Relaxed structures from a DFT study of Cu substituting for Ni at the Σ5 (210)[001] symmetric tilt grain boundary in fluorite NiSi2

They can include metastable forms and reference structures, such as a clean host or a free molecule. Learned potentials proposed many of the starting structures, and made any amorphous part.

A periodic cell (CuNi83Si168), relaxed in r2SCAN with the first 42 atoms held:
252
Lattice="10.7722 0 0 5.3861 12.0437 0 0 0 25.7388" pbc="T T T"
Si 12.147 4.046 0.102
Si 4.014 4.057 0.12
Ni 2.696 5.966 0.09
Si 9.455 10.068 0.102
Si 12.093 10.079 0.12
Ni 10.775 11.988 0.09
Si 9.263 4.115 0.163
Si 6.57 10.136 0.163
Si 6.797 3.93 0.279
Si 14.876 9.952 0.279
Ni 10.621 0.058 0.409
Ni 7.928 6.08 0.409
Si 1.195 1.73 1.262
Si 4.316 1.717 1.298
Si 9.155 1.817 1.287
Si 12.395 7.739 1.298
Si 6.462 7.84 1.287
Si 9.274 7.751 1.262
Ni 6.696 1.787 1.36
Ni 4.003 7.809 1.36
Ni 10.716 3.628 1.915
Ni 8.023 9.65 1.915
Ni 5.268 3.761 1.99
Ni 13.347 9.783 1.99
Si 3.988 5.501 23.761
Si 6.817 5.533 23.784
Si 9.336 5.643 23.813
Si 12.13 5.596 23.805
Si 12.068 11.523 23.761
Si 9.437 11.618 23.805
Si 14.896 11.555 23.784
Si 6.643 11.665 23.813
Ni 5.478 3.757 24.126
Ni 10.667 3.772 24.136
Ni 7.974 9.794 24.136
Ni 13.557 9.779 24.126
Si 9.615 1.795 24.716
Si 6.922 7.817 24.716
Si 6.573 1.77 24.83
Si 3.88 7.792 24.83
Si 2.765 2.062 25.245
Si 10.844 8.084 25.245
Si 12.136 5.446 2.302
Si 3.983 5.642 2.287
Si 9.445 11.467 2.306
Si 12.062 11.663 2.289
Si 6.718 5.474 2.422
Si 9.371 5.473 2.358
Si 6.677 11.494 2.358
Si 14.798 11.495 2.422
Ni 2.698 1.21 3.013
Ni 10.778 7.233 3.013
Ni 8.15 1.217 3.219
Ni 5.457 7.241 3.219
Si 6.714 2.994 3.596
Si 12.111 3.011 3.645
Si 9.419 9.033 3.645
Si 14.792 9.017 3.597
Si 4.006 3.031 3.689
Si 9.448 3.018 3.734
Si 6.756 9.041 3.734
Si 12.086 9.053 3.691
Ni 2.653 4.872 4.136
Ni 10.736 10.892 4.144
Ni 8.099 4.842 4.195
Ni 5.406 10.863 4.197
Si 1.38 0.588 4.833
Si 4.02 0.608 4.828
Si 9.459 6.612 4.833
Si 12.1 6.634 4.83
Si 6.728 0.582 4.875
Si 9.459 0.579 4.902
Si 4.03 6.607 4.871
Si 6.769 6.604 4.9
Ni 5.375 2.384 5.481
Ni 10.829 2.382 5.498
Ni 8.139 8.407 5.497
Ni 13.453 8.41 5.486
Si 4.027 4.226 5.972
Si 6.738 4.189 5.99
Si 9.447 4.203 6.005
Si 12.142 4.23 5.987
Si 6.755 10.224 6.008
Si 9.453 10.248 5.998
Si 12.103 10.244 5.989
Si 14.82 10.211 5.997
Ni 10.786 5.997 6.638
Ni 8.095 12.013 6.639
Ni 5.386 5.973 6.665
Ni 13.467 11.993 6.677
Si 6.748 7.763 7.244
Si 9.445 1.74 7.251
Si 1.376 1.756 7.261
Si 4.057 1.764 7.277
Si 6.731 1.755 7.276
Si 4.039 7.782 7.276
Si 9.45 7.783 7.268
Si 12.134 7.796 7.288
Ni 2.708 3.61 7.748
Ni 8.099 3.575 7.754
Ni 5.413 9.596 7.76
Ni 10.782 9.625 7.773
Si 9.442 5.368 8.424
Si 12.121 5.388 8.43
Si 6.759 11.388 8.435
Si 9.425 11.4 8.44
Si 6.726 5.329 8.463
Si 4.072 5.359 8.485
Si 12.152 11.367 8.498
Si 14.817 11.35 8.468
Ni 10.793 1.112 9.045
Ni 8.08 7.128 9.033
Ni 5.399 1.116 9.083
Ni 13.478 7.142 9.079
Si 9.44 2.928 9.541
Si 12.099 3 9.517
Si 6.759 8.955 9.547
Si 6.776 2.938 9.635
Si 4.06 2.983 9.575
Si 4.079 8.955 9.639
Si 9.409 8.997 9.561
Si 12.111 8.994 9.64
Ni 10.769 4.757 10.235
Ni 5.414 4.708 10.263
Ni 13.505 10.73 10.263
Ni 8.087 10.795 10.26
Si 6.737 0.419 10.938
Si 9.498 0.387 10.932
Si 4.148 0.487 10.925
Si 4.022 6.445 10.936
Si 6.809 6.401 10.936
Si 9.33 6.511 10.918
Si 12.162 6.552 10.888
Si 1.218 0.463 10.969
Cu 2.619 2.315 11.269
Ni 8.179 2.25 11.27
Ni 5.486 8.264 11.269
Ni 10.672 8.286 11.259
Si 9.228 4.229 11.854
Si 6.549 10.221 11.861
Si 12.168 4.293 12.012
Si 9.573 10.256 11.98
Si 5.306 3.944 12.373
Si 13.391 9.974 12.375
Ni 5.415 0.029 12.986
Si 4.12 1.934 13.016
Si 9.577 1.895 13.037
Si 6.72 1.965 12.986
Ni 13.45 6.073 12.962
Si 6.893 7.916 13.035
Si 4.008 7.99 12.975
Si 12.14 7.984 12.992
Si 1.237 2.092 13.17
Si 9.362 8.097 13.156
Ni 8.231 5.956 13.284
Ni 5.546 11.962 13.3
Si 6.883 4.28 14.129
Si 14.958 10.299 14.135
Si 9.705 4.194 14.159
Si 3.763 4.301 14.169
Si 7.021 10.206 14.164
Ni 9.468 10.242 14.244
Si 11.855 10.306 14.183
Ni 12.168 4.231 14.262
Ni 2.813 2.241 14.838
Ni 8.14 2.388 14.796
Ni 5.444 8.406 14.788
Ni 10.891 8.269 14.866
Si 4.097 0.362 15.179
Si 9.484 0.537 15.233
Si 6.722 0.564 15.188
Si 12.177 6.398 15.176
Si 4.022 6.591 15.181
Si 6.787 6.56 15.231
Si 1.365 0.529 15.304
Si 9.439 6.556 15.297
Ni 5.382 4.802 15.884
Ni 13.464 10.822 15.891
Ni 10.7 4.794 16.1
Ni 8.013 10.809 16.104
Si 1.369 3.015 16.465
Si 6.741 3.006 16.521
Si 4.052 9.026 16.522
Si 9.448 9.035 16.475
Si 4.071 2.979 16.551
Si 9.404 2.995 16.614
Si 6.708 9.014 16.61
Si 12.152 9.004 16.569
Ni 5.426 1.146 17.018
Ni 13.508 7.17 17.02
Ni 10.756 1.17 17.073
Ni 8.059 7.191 17.071
Si 4.059 5.404 17.702
Si 6.697 5.423 17.707
Si 12.129 5.433 17.748
Si 12.138 11.427 17.705
Si 14.781 11.446 17.711
Si 9.39 5.434 17.779
Si 6.7 11.455 17.78
Si 9.437 11.454 17.753
Ni 2.708 3.626 18.348
Ni 8.019 3.631 18.377
Ni 5.329 9.653 18.377
Ni 10.787 9.651 18.36
Si 1.341 1.828 18.869
Si 4.058 1.796 18.857
Si 6.705 1.791 18.874
Si 9.404 1.812 18.881
Si 4.014 7.812 18.875
Si 6.711 7.833 18.881
Si 9.419 7.85 18.868
Si 12.138 7.818 18.86
Ni 8.061 0.023 19.512
Ni 2.698 0.052 19.545
Ni 5.368 6.043 19.511
Ni 10.777 6.073 19.542
Si 6.705 4.259 20.143
Si 9.412 4.284 20.121
Si 12.122 4.262 20.144
Si 6.72 10.304 20.121
Si 9.428 10.285 20.149
Si 14.784 10.282 20.142
Si 4.021 4.246 20.159
Si 12.101 10.269 20.165
Ni 5.372 2.415 20.645
Ni 10.748 2.449 20.628
Ni 13.453 8.437 20.646
Ni 8.055 8.468 20.628
Si 6.727 0.639 21.31
Si 1.35 0.697 21.336
Si 9.402 0.658 21.299
Si 4.035 6.66 21.31
Si 6.709 6.679 21.299
Si 9.43 6.718 21.336
Si 4.006 0.672 21.371
Si 12.085 6.694 21.371
Ni 2.677 4.899 21.948
Ni 8.074 4.923 21.904
Ni 5.38 10.945 21.903
Ni 10.757 10.922 21.951
Si 6.743 3.055 22.427
Si 9.397 3.096 22.411
Si 6.704 9.117 22.411
Si 14.823 9.077 22.428
Si 4.041 3.048 22.511
Si 12.079 3.084 22.509
Si 9.386 9.106 22.51
Si 12.121 9.07 22.512
Ni 2.654 1.309 23.137
Ni 8.07 1.268 23.111
Ni 5.377 7.289 23.111
Ni 10.733 7.33 23.137

A periodic cell (CuNi83Si168), relaxed in r2SCAN with the first 42 atoms held:
252
Lattice="10.7722 0 0 5.3861 12.0437 0 0 0 25.7388" pbc="T T T"
Si 12.147 4.046 0.102
Si 4.014 4.057 0.12
Ni 2.696 5.966 0.09
Si 9.455 10.068 0.102
Si 12.093 10.079 0.12
Ni 10.775 11.988 0.09
Si 9.263 4.115 0.163
Si 6.57 10.136 0.163
Si 6.797 3.93 0.279
Si 14.876 9.952 0.279
Ni 10.621 0.058 0.409
Ni 7.928 6.08 0.409
Si 1.195 1.73 1.262
Si 4.316 1.717 1.298
Si 9.155 1.817 1.287
Si 12.395 7.739 1.298
Si 6.462 7.84 1.287
Si 9.274 7.751 1.262
Ni 6.696 1.787 1.36
Ni 4.003 7.809 1.36
Ni 10.716 3.628 1.915
Ni 8.023 9.65 1.915
Ni 5.268 3.761 1.99
Ni 13.347 9.783 1.99
Si 3.988 5.501 23.761
Si 6.817 5.533 23.784
Si 9.336 5.643 23.813
Si 12.13 5.596 23.805
Si 12.068 11.523 23.761
Si 9.437 11.618 23.805
Si 14.896 11.555 23.784
Si 6.643 11.665 23.813
Ni 5.478 3.757 24.126
Ni 10.667 3.772 24.136
Ni 7.974 9.794 24.136
Ni 13.557 9.779 24.126
Si 9.615 1.795 24.716
Si 6.922 7.817 24.716
Si 6.573 1.77 24.83
Si 3.88 7.792 24.83
Si 2.765 2.062 25.245
Si 10.844 8.084 25.245
Si 12.136 5.445 2.305
Si 3.982 5.641 2.291
Si 9.444 11.467 2.305
Si 12.062 11.663 2.289
Si 6.719 5.474 2.423
Si 9.37 5.472 2.358
Si 6.678 11.496 2.354
Si 14.797 11.497 2.42
Ni 2.699 1.211 3.012
Ni 10.777 7.231 3.012
Ni 8.15 1.22 3.22
Ni 5.457 7.241 3.221
Si 6.714 2.996 3.596
Si 12.11 3.011 3.647
Si 9.418 9.031 3.647
Si 14.793 9.017 3.595
Si 4.004 3.033 3.69
Si 9.449 3.019 3.735
Si 6.757 9.04 3.735
Si 12.085 9.051 3.69
Ni 2.65 4.87 4.146
Ni 10.733 10.891 4.141
Ni 8.1 4.842 4.197
Ni 5.407 10.868 4.19
Si 1.381 0.592 4.832
Si 4.022 0.611 4.828
Si 9.461 6.61 4.835
Si 12.093 6.631 4.834
Si 6.722 0.585 4.871
Si 9.461 0.583 4.9
Si 4.032 6.602 4.871
Si 6.768 6.601 4.902
Ni 5.373 2.388 5.481
Ni 10.831 2.386 5.502
Ni 8.14 8.402 5.503
Ni 13.451 8.405 5.482
Si 4.022 4.221 5.984
Si 6.739 4.188 5.995
Si 9.446 4.205 6.009
Si 12.143 4.229 6.004
Si 6.759 10.229 5.997
Si 9.454 10.247 5.996
Si 12.102 10.242 5.981
Si 14.813 10.215 5.98
Ni 10.781 5.998 6.649
Ni 8.1 12.018 6.636
Ni 5.385 5.965 6.67
Ni 13.459 11.993 6.665
Si 9.437 1.741 7.245
Si 6.747 7.755 7.247
Si 1.378 1.761 7.266
Si 4.061 1.772 7.288
Si 6.73 1.759 7.273
Si 4.037 7.769 7.264
Si 9.443 7.782 7.28
Si 12.136 7.791 7.29
Ni 5.407 9.602 7.733
Ni 2.712 3.602 7.773
Ni 8.099 3.574 7.759
Ni 10.788 9.627 7.77
Si 9.437 5.367 8.435
Si 12.122 5.374 8.438
Si 6.758 11.392 8.419
Si 9.439 11.409 8.432
Si 4.08 5.345 8.499
Si 6.725 5.328 8.473
Si 12.155 11.374 8.496
Si 14.808 11.357 8.451
Ni 10.78 1.099 9.029
Ni 5.407 1.127 9.081
Ni 8.064 7.129 9.063
Ni 13.482 7.132 9.085
Si 9.451 2.921 9.541
Si 6.765 8.986 9.507
Si 6.771 2.944 9.643
Si 1.338 2.965 9.555
Si 4.043 2.979 9.645
Si 4.056 8.969 9.57
Si 9.427 8.991 9.557
Si 12.113 8.995 9.634
Ni 10.777 4.747 10.24
Ni 8.103 10.783 10.23
Ni 5.426 4.728 10.289
Ni 13.513 10.728 10.262
Si 6.727 0.418 10.936
Si 9.515 0.382 10.938
Si 1.266 0.499 10.911
Si 4.097 0.527 10.892
Si 9.372 6.513 10.904
Si 12.153 6.536 10.893
Si 6.89 6.324 11.042
Si 3.966 6.396 10.968
Ni 8.179 2.243 11.266
Ni 2.605 2.269 11.257
Cu 5.46 8.305 11.274
Ni 10.69 8.291 11.259
Si 9.228 4.218 11.846
Si 6.632 10.278 11.879
Si 12.265 4.242 11.965
Si 9.587 10.274 11.964
Si 5.308 3.938 12.388
Si 13.393 9.969 12.373
Ni 5.385 0.05 12.963
Si 4.062 1.95 12.996
Si 9.584 1.906 13.032
Si 6.708 1.966 12.975
Ni 13.429 6.055 12.984
Si 6.951 7.907 13.038
Si 3.953 7.966 13.002
Si 12.132 7.977 13.003
Si 9.375 8.105 13.149
Si 1.292 2.083 13.151
Ni 8.251 5.918 13.296
Ni 5.541 11.997 13.267
Si 6.884 4.271 14.142
Si 14.971 10.312 14.122
Si 9.716 4.181 14.157
Ni 12.149 4.214 14.237
Si 3.759 4.294 14.177
Si 6.978 10.231 14.189
Ni 9.463 10.251 14.235
Si 11.839 10.317 14.167
Ni 8.138 2.381 14.79
Ni 5.455 8.399 14.756
Ni 2.814 2.249 14.866
Ni 10.887 8.273 14.868
Si 4.099 0.37 15.165
Si 9.482 0.541 15.23
Si 6.719 0.565 15.179
Si 12.17 6.389 15.174
Si 4.028 6.585 15.195
Si 6.796 6.555 15.233
Si 1.362 0.541 15.299
Si 9.444 6.555 15.302
Ni 5.383 4.803 15.891
Ni 13.466 10.821 15.881
Ni 10.703 4.79 16.101
Ni 8.011 10.816 16.101
Si 1.368 3.017 16.475
Si 6.743 3.003 16.52
Si 4.054 9.021 16.505
Si 9.446 9.041 16.474
Si 4.074 2.983 16.567
Si 9.402 2.993 16.611
Si 6.71 9.01 16.601
Si 12.153 9.006 16.565
Ni 5.429 1.145 17.014
Ni 13.508 7.168 17.017
Ni 10.753 1.169 17.07
Ni 8.059 7.191 17.073
Si 4.059 5.404 17.708
Si 6.7 5.424 17.712
Si 12.13 5.432 17.75
Si 12.141 11.426 17.699
Si 14.778 11.445 17.705
Si 9.436 11.456 17.75
Si 9.391 5.433 17.778
Si 6.699 11.457 17.78
Ni 2.708 3.629 18.359
Ni 8.02 3.63 18.375
Ni 5.327 9.649 18.363
Ni 10.787 9.653 18.358
Si 1.339 1.828 18.868
Si 4.06 1.795 18.858
Si 6.706 1.789 18.873
Si 9.404 1.811 18.88
Si 4.013 7.812 18.873
Si 6.71 7.833 18.881
Si 12.138 7.819 18.858
Si 9.419 7.852 18.867
Ni 8.062 0.021 19.51
Ni 2.698 0.052 19.545
Ni 5.368 6.043 19.513
Ni 10.777 6.074 19.542
Si 6.705 4.259 20.142
Si 9.413 4.284 20.12
Si 12.121 4.264 20.148
Si 6.719 10.304 20.115
Si 9.429 10.286 20.149
Si 14.785 10.279 20.135
Si 4.022 4.246 20.165
Si 12.101 10.269 20.164
Ni 5.374 2.414 20.645
Ni 10.747 2.448 20.628
Ni 13.453 8.437 20.645
Ni 8.055 8.47 20.628
Si 6.729 0.638 21.309
Si 1.35 0.697 21.336
Si 9.402 0.657 21.298
Si 4.035 6.661 21.311
Si 6.709 6.68 21.3
Si 9.429 6.719 21.335
Si 4.006 0.671 21.372
Si 12.085 6.694 21.37
Ni 8.074 4.924 21.902
Ni 5.38 10.944 21.898
Ni 2.677 4.9 21.951
Ni 10.757 10.922 21.951
Si 6.744 3.055 22.427
Si 9.397 3.096 22.411
Si 6.704 9.117 22.41
Si 14.823 9.077 22.427
Si 4.042 3.047 22.511
Si 12.078 3.084 22.509
Si 9.386 9.106 22.509
Si 12.121 9.07 22.511
Ni 2.654 1.309 23.137
Ni 8.071 1.267 23.11
Ni 5.377 7.289 23.111
Ni 10.733 7.331 23.136

A periodic cell (CuNi83Si168), relaxed in r2SCAN with the first 42 atoms held:
252
Lattice="10.7722 0 0 5.3861 12.0437 0 0 0 25.7388" pbc="T T T"
Si 12.147 4.046 0.102
Si 4.014 4.057 0.12
Ni 2.696 5.966 0.09
Si 9.455 10.068 0.102
Si 12.093 10.079 0.12
Ni 10.775 11.988 0.09
Si 9.263 4.115 0.163
Si 6.57 10.136 0.163
Si 6.797 3.93 0.279
Si 14.876 9.952 0.279
Ni 10.621 0.058 0.409
Ni 7.928 6.08 0.409
Si 1.195 1.73 1.262
Si 4.316 1.717 1.298
Si 9.155 1.817 1.287
Si 12.395 7.739 1.298
Si 6.462 7.84 1.287
Si 9.274 7.751 1.262
Ni 6.696 1.787 1.36
Ni 4.003 7.809 1.36
Ni 10.716 3.628 1.915
Ni 8.023 9.65 1.915
Ni 5.268 3.761 1.99
Ni 13.347 9.783 1.99
Si 3.988 5.501 23.761
Si 6.817 5.533 23.784
Si 9.336 5.643 23.813
Si 12.13 5.596 23.805
Si 12.068 11.523 23.761
Si 9.437 11.618 23.805
Si 14.896 11.555 23.784
Si 6.643 11.665 23.813
Ni 5.478 3.757 24.126
Ni 10.667 3.772 24.136
Ni 7.974 9.794 24.136
Ni 13.557 9.779 24.126
Si 9.615 1.795 24.716
Si 6.922 7.817 24.716
Si 6.573 1.77 24.83
Si 3.88 7.792 24.83
Si 2.765 2.062 25.245
Si 10.844 8.084 25.245
Si 12.138 5.444 2.306
Si 3.982 5.64 2.29
Si 9.444 11.466 2.304
Si 12.061 11.662 2.289
Si 6.719 5.473 2.422
Si 9.37 5.472 2.357
Si 6.677 11.494 2.357
Si 14.798 11.495 2.422
Ni 2.699 1.208 3.012
Ni 10.778 7.229 3.013
Ni 8.15 1.217 3.22
Ni 5.456 7.238 3.22
Si 6.713 2.992 3.595
Si 12.111 3.007 3.646
Si 9.418 9.028 3.645
Si 14.792 9.014 3.596
Si 4.007 3.028 3.69
Si 9.45 3.015 3.734
Si 6.757 9.037 3.734
Si 12.086 9.049 3.689
Ni 2.653 4.865 4.145
Ni 10.733 10.887 4.141
Ni 8.1 4.838 4.196
Ni 5.406 10.86 4.196
Si 1.381 0.585 4.832
Si 4.021 0.606 4.829
Si 9.461 6.605 4.833
Si 12.099 6.627 4.831
Si 6.724 0.578 4.872
Si 9.46 0.575 4.901
Si 4.031 6.6 4.873
Si 6.766 6.596 4.9
Ni 5.374 2.381 5.481
Ni 10.832 2.377 5.499
Ni 8.138 8.398 5.498
Ni 13.452 8.402 5.482
Si 4.022 4.213 5.986
Si 6.739 4.182 5.992
Si 9.449 4.197 6.005
Si 12.145 4.219 6
Si 6.755 10.218 6.004
Si 9.451 10.242 5.995
Si 12.101 10.236 5.983
Si 14.818 10.204 5.992
Ni 10.789 5.987 6.639
Ni 8.095 12.009 6.635
Ni 5.382 5.96 6.668
Ni 13.462 11.982 6.668
Si 9.44 1.728 7.244
Si 6.747 7.748 7.244
Si 6.731 1.748 7.271
Si 1.374 1.751 7.266
Si 4.055 1.764 7.284
Si 4.037 7.768 7.272
Si 9.453 7.771 7.266
Si 12.135 7.785 7.286
Ni 2.705 3.593 7.775
Ni 8.104 3.563 7.753
Ni 5.41 9.584 7.751
Ni 10.783 9.617 7.767
Si 9.45 5.352 8.428
Si 12.123 5.371 8.437
Si 6.753 11.375 8.421
Si 9.428 11.393 8.431
Si 4.071 5.341 8.495
Si 6.73 5.315 8.459
Si 14.81 11.336 8.459
Si 12.15 11.362 8.492
Ni 10.779 1.09 9.029
Ni 8.085 7.11 9.031
Ni 5.396 1.113 9.07
Ni 13.478 7.134 9.074
Si 9.455 2.918 9.537
Si 6.758 8.936 9.535
Si 9.412 8.98 9.549
Si 6.768 2.927 9.629
Si 1.337 2.955 9.56
Si 4.034 2.964 9.643
Si 4.077 8.949 9.631
Si 12.114 8.986 9.634
Ni 10.784 4.745 10.24
Ni 8.083 10.766 10.231
Ni 5.425 4.705 10.258
Ni 13.503 10.725 10.256
Si 6.723 0.418 10.919
Si 9.51 0.37 10.937
Si 1.263 0.478 10.908
Si 4.085 0.508 10.876
Si 4.025 6.44 10.929
Si 6.818 6.394 10.939
Si 9.342 6.499 10.914
Si 12.164 6.54 10.887
Ni 10.675 8.281 11.249
Ni 8.178 2.242 11.256
Ni 2.596 2.254 11.27
Ni 5.486 8.261 11.26
Si 9.239 4.214 11.846
Si 6.54 10.232 11.836
Si 9.575 10.261 11.949
Si 12.286 4.25 11.958
Si 5.351 3.958 12.366
Si 13.384 9.979 12.368
Ni 5.391 0.038 12.928
Ni 13.454 6.086 12.948
Si 9.573 1.896 13.019
Si 4.111 1.96 12.954
Si 6.718 1.963 12.969
Si 6.89 7.922 13.024
Si 4.01 8.001 12.966
Si 12.139 7.987 12.984
Si 1.224 2.087 13.125
Si 9.365 8.101 13.143
Ni 5.535 11.956 13.243
Ni 8.231 5.968 13.254
Si 6.9 4.295 14.133
Si 3.791 4.36 14.129
Si 7.023 10.202 14.137
Si 14.959 10.308 14.123
Si 9.699 4.203 14.15
Ni 12.169 4.224 14.23
Ni 9.464 10.242 14.217
Si 11.844 10.327 14.167
Ni 8.146 2.397 14.782
Ni 5.446 8.418 14.781
Cu 2.817 2.28 14.85
Ni 10.892 8.282 14.856
Si 4.144 0.339 15.131
Si 9.477 0.545 15.221
Si 6.733 0.58 15.184
Si 12.181 6.407 15.158
Si 4.028 6.614 15.183
Si 6.791 6.575 15.224
Si 1.322 0.516 15.261
Si 9.438 6.572 15.283
Ni 5.384 4.817 15.879
Ni 13.463 10.834 15.882
Ni 10.7 4.814 16.084
Ni 8.009 10.838 16.075
Si 6.75 3.018 16.514
Si 12.117 3.055 16.505
Si 4.052 9.04 16.515
Si 9.448 9.056 16.462
Si 4.089 3.024 16.601
Si 9.402 3.01 16.605
Si 6.711 9.034 16.6
Si 12.15 9.017 16.56
Ni 5.419 1.16 17.001
Ni 13.506 7.183 17.012
Ni 10.762 1.183 17.054
Ni 8.06 7.21 17.061
Si 4.059 5.426 17.706
Si 6.701 5.441 17.704
Si 12.125 5.454 17.747
Si 12.135 11.44 17.698
Si 9.431 11.467 17.742
Si 14.781 11.46 17.702
Si 9.391 5.452 17.771
Si 6.704 11.466 17.771
Ni 2.702 3.647 18.367
Ni 8.022 3.646 18.37
Ni 5.331 9.666 18.369
Ni 10.782 9.665 18.352
Si 1.34 1.835 18.87
Si 4.056 1.804 18.86
Si 6.704 1.802 18.866
Si 9.406 1.824 18.872
Si 4.015 7.827 18.871
Si 6.712 7.846 18.876
Si 12.135 7.833 18.855
Si 9.417 7.864 18.864
Ni 8.062 0.034 19.503
Ni 2.697 0.059 19.541
Ni 5.37 6.056 19.509
Ni 10.773 6.086 19.54
Si 6.706 4.268 20.139
Si 9.412 4.293 20.117
Si 6.719 10.313 20.118
Si 9.427 10.293 20.146
Si 14.784 10.291 20.137
Si 4.023 4.259 20.167
Si 12.116 4.276 20.152
Si 12.1 10.279 20.158
Ni 5.373 2.422 20.642
Ni 10.746 2.454 20.625
Ni 13.452 8.446 20.641
Ni 8.054 8.477 20.627
Si 6.729 0.645 21.307
Si 1.349 0.702 21.335
Si 9.4 0.663 21.297
Si 4.034 6.668 21.309
Si 6.71 6.686 21.298
Si 9.427 6.725 21.334
Si 4.007 0.677 21.37
Si 12.085 6.701 21.369
Ni 8.073 4.928 21.902
Ni 10.758 10.927 21.948
Ni 5.379 10.95 21.9
Ni 2.677 4.906 21.952
Si 6.745 3.058 22.426
Si 9.396 3.098 22.41
Si 6.703 9.121 22.41
Si 14.823 9.081 22.426
Si 4.041 3.052 22.51
Si 12.079 3.088 22.508
Si 9.387 9.11 22.508
Si 12.12 9.073 22.51
Ni 2.654 1.31 23.135
Ni 8.07 1.269 23.111
Ni 5.377 7.291 23.111
Ni 10.733 7.332 23.136
